| compound | theory | result |
|---|---|---|
| substitutional C on Ge site 1 (4 Ge neighbors) in the film of the amorphous Ni₀.₅₀Ge₀.₅₀/Ge contact (sample 1) | r2SCAN (VASP, relaxed) | energy change on segregation from the bulk 0.0112 eV; electron Schottky barrier shift ΔφBn -0.195 eV; excess volume introduced by the dopant -24.4 Å^3 |
| oxygen chemisorbed on a one-atom-thick aluminum overlayer on the (0001) face of magnesium at -0.5 percent strain | PET-MAD (a learned potential) | O adatom adsorption energy (1/4 ML) -5.27 eV; O adsorption energy (θ = 1/4 → 1/2 ML) -5.66 eV; differential O adsorption energy from 1/2 to 1 ML -6.31 eV; perpendicular stretch frequency ν⊥ of O adatoms at 1/4 ML 230 cm^-1 |
| Se in a void of the film (site 1, with 2 Ti, 3 Ge and 2 Si as neighbours) at a contact of amorphous Ti0.50(Si,Ge)0.50 on Si0.5Ge0.5, sample 21 | r2SCAN (VASP, relaxed) | energy change on segregation from the bulk -2.41 eV; electron Schottky barrier shift ΔφBn 0.130 eV; excess volume introduced by the dopant 8.54 Å^3 |
| the insertion of InH into H3CH2Si-Cl | CCSD(T) at the basis limit | activation barrier for insertion 74.27 kJ/mol; ΔE of reaction -51.41 kJ/mol |